Calculated properties

formula, symmetry, system, theory, remark, result
Re on Ti's site in amorphous Ti38B25N37, -, mean over sites, r2SCAN, a learned potential made the glass, q_Bader(Re) 0.77 e; Bader volume of Re 15.3 Å³; magnetic moment of Re 0 Bohr magnetons; distance between Re and the closest atom 2.07 Å
rhodium metal, #225, "cleavage fracture on a (111) plane decorated with Re_Rh substitutional defects, 4.0 Re per nm² or 1 per 4 primitive cells of the plane, neutral cell, cut between atomic planes 2.19 Å apart, with Re on the relaxed surface after cleaving", r2SCAN, r2SCAN probably overstates the clean faces' magnetism, Re Bader charge 0.47 e; d_min(Re-Rh) 2.555 Å; vertical position of Re with respect to the outermost host atom (positive outward) -0.13 Å
Ru2Al3, I4/mmm, "Re migration by the vacancy mechanism, on Ru's site, paired with a vacancy of Ru", r2SCAN, -, Bader charge on Re at the saddle point -2.32 e; μ(Re) at the transition state 0 Bohr magnetons; relaxation volume at the saddle point 3.7 Å³; shortest Re-Al interatomic distance at the saddle point 2.38 Å
TiSi2, Fddd, "Re migration by the interstitial mechanism, axes a < b < c", r2SCAN, -, "QTAIM charge of Re in the ground-state configuration -0.76 e; m_Re, lowest-energy state 0 Bohr magnetons; relaxation volume in the lowest-energy state 19.5 Å³; shortest Re-Si distance in the lowest-energy state 2.45 Å; shortest Re-Ti distance in the lowest-energy state 2.53 Å"